Computed values

- CoSi [P213, #198], antisite cobalt on the silicon sublattice: r2SCAN meta-GGA defect relaxation volume (128-site supercell) 2.7 Å^3, net atomic charge of antisite Co from Bader analysis 0.22 e, magnetic moment of the cobalt antisite defect atom 1.90 Bohr magnetons
- aqueous conversion of [FeCl2(OH)(H2O)2] (distorted trigonal bipyramidal, sextet) to [FeCl2(OH)(H2O)3] (octahedral, sextet), balanced by liquid water: LC-ωPBE-D3(BJ)/SMD//B3LYP-D4 with no outer waters (remark: not checked against measurements) standard Gibbs energy change (ΔG°, 25 °C) 10.8 kJ/mol
- a-ZrO2 on a-Al2O3, mean line of the regular O atoms inside the amorphous Al2O3 in a stack: HSE06 ΔSCF (remark: one small model of the interface; includes this model's interface dipole) O 1s core-level shift with respect to the mean binding energy in the a-ZrO2 interior 0.86 eV
- F adatoms on the Si-terminated (011) surface of MnP-type RhSi (axes b < a < c), 1.58 nm² cell: RPBE//rev-vdW-DF2 (remark: not checked against measurements; the surface itself rearranges; at best metastable in rev-vdW-DF2; lies above a mixture of thinner and denser layers in rev-vdW-DF2; may be far too high, as forms that rebuild the surface were set aside) ΔEf per adsorbate at 13.9 nm^-2 vs. F2(g), mean -3.19 eV, ΔEf per adsorbate at 15.2 nm^-2 vs. F2(g), mean -3.09 eV
- ordered Hf0.5Zr0.5O2 [Cmmm, #65], interstitial titanium: HSE06 hybrid DFT minimum Ti–O interatomic distance in charge state +4 1.86 Å, minimum Ti–O interatomic distance in charge state +3 1.92 Å, minimum Ti–O interatomic distance in charge state +2 1.97 Å, minimum Ti–O interatomic distance in charge state +1 2.06 Å, minimum Ti–O interatomic distance in charge state 0 2.13 Å, minimum Ti–O interatomic distance in charge state -1 2.14 Å
- CH3CHO adsorbate on Ru(10-15): optB88-vdW//rev-vdW-DF2 (remark: the same calculation in rev-vdW-DF2 missed its lab check on binding energies) harmonic Gibbs free energy of adsorption at 10 Pa and 200 °C -0.39 eV, harmonic Gibbs free energy of adsorption at 10 Pa and 300 °C -0.12 eV, harmonic Gibbs free energy of adsorption at 10 Pa and 400 °C 0.15 eV
- aqueous-phase [Fe(C5H7O2)(OH)(H2O)3]+, octahedral, sextet, ligand bound by 2 carbonyl O; ligand, in any protonation state: acetylacetonate: ωB97M-V/SMD//B3LYP-D4 with no outer waters intrinsic atomic orbital partial charge on iron 1.89 e, intrinsic atomic orbital charge on the acetylacetonate ligand -0.60 e, net IAO charge on coordinated hydroxide -0.62 e, mean IAO fragment charge per aquo ligand 0.11 e, charge of the most positive hydrogen atom in the intrinsic atomic orbital basis 0.441 e, Nα − Nβ on Fe 4.30
- non-crystalline SiO2 with 4.1 surface OH groups per square nanometer, methylsilane adsorbed, 1.45 nm² cell: transition-state theory on optB88-vdW//r2SCAN+rVV10 (remark: not checked against measurements; one patch of a glass that a learned potential made; the slab has a lower form) kB T² d ln k_des/dT for molecular desorption at 250 °C 0.54 eV, log10(k_des/s⁻¹) for molecular desorption at 150 °C 8.5, log10(k_des/s⁻¹) for molecular desorption at 250 °C 9.8, log10(k_des/s⁻¹) for molecular desorption at 350 °C 10.6, log10(k_des/s⁻¹) for molecular desorption at 450 °C 11.2
- (110) 180° DW in the tetragonal phase of PbTiO3, at -1% biaxial strain across the polar axis: r2SCAN+rVV10 lav(Pb), domain interior 2.632 Å, lav(Ti), domain interior 1.921 Å, lav(Pb), domain wall 2.772 Å, lav(Ti), domain wall 1.919 Å, avg. Pb bond length, DW migration TS 2.761 Å, avg. Ti bond length, DW migration TS 1.951 Å
- Ti substituting for In near the a-HfO2/a-In3GaZn2O8 interface, 3.1 Å into the amorphous In3GaZn2O8 from interface 1: r2SCAN meta-GGA (remark: one site in one model; shallow levels aren't counted) stable charge state across the a-In3GaZn2O8 band gap 1 e
- polar orthorhombic (Pca21) ZrO2, (011) film at -2% biaxial strain, single domain, axis 1 the long one and 3 along the polarization as counted from fluorite: DFT (PBEsol) (remark: not checked against measurements) e33 -1.72 C m⁻², e31 -0.95 C m⁻², e32 -1.62 C m⁻², e15 -0.08 C m⁻², e24 0.91 C m⁻²
- amorphous HfO2 with 6.7 OH per nm², reaction O-H* + Hf(MeCp)2Me2 → O-Hf(MeCp)2Me* + CH4 (Hf(MeCp)2Me2 = dimethylbis(methylcyclopentadienyl)hafnium) at a full inhibitor layer of butanethiol (bound by BuSH + OH* → C4H9S* + H2O; 3.3 per nm²), less one molecule per cell,, 1.19 nm² cell, gas at 10 Pa: transition-state theory on rev-vdW-DF2//r2SCAN+rVV10 (remark: not checked against measurements; one patch of a glass that a learned potential made; with estimated vibrations) log10 of the net rate per site in s⁻¹ at 150 °C, for this reaction in the absence of competing ones 0.8, log10 of the net rate per site in s⁻¹ at 250 °C, for this reaction in the absence of competing ones 0.1, log10 of the net rate per site in s⁻¹ at 350 °C, for this reaction in the absence of competing ones -0.4
- a-InGaZnO4 obtained at a quenching rate of 270 K ps⁻¹, In atom (bonded to 5 O; 3.58 Å from the defect) at an O vacancy holding two H (charge 0; as two H on metals; the missing O was bonded to 2 Ga and 1 Zn; nearest metals Zn at 1.8 Å, Ga at 2.0 Å, Ga at 2.2 Å, In at 3.6 Å and Zn at 3.7 Å): HSE06 on r2SCAN geometries (remark: such values missed their lab check, which had only other elements; a learned potential made the glass; includes a lasting rearrangement of the glass) ¹¹⁵In quadrupolar coupling constant C_Q 225 MHz
- anion fragmentation (Ir(SiH3)(CO)⁻ → Ir(CO) + SiH3⁻, gas phase): ωB97M-V//ωB97X-D3(BJ) (remark: not checked against measurements; includes a large, rough spin-orbit shift) fragmentation energy at 0 K 3.46 eV
- O vacancy with 2 added H atoms near the amorphous HfO2/amorphous InGa3Zn2O8 interface, 0.1 Å into the amorphous HfO2 from interface 2: HISS (remark: one site in one model; one charge is only metastable; the glass itself may hold the carrier; includes a wider rearrangement of the stack; the same calculation in HSE06 missed its lab check) trap energy ET − EV for the +2/0 transition, with respect to the a-InGa3Zn2O8 valence band 4.26 eV
- reaction SiOH* → OH* + Si* on Si-terminated tetragonal WSi2(112): rev-vdW-DF2 (remark: not checked against measurements) reaction energy with each species adsorbed separately -0.59 eV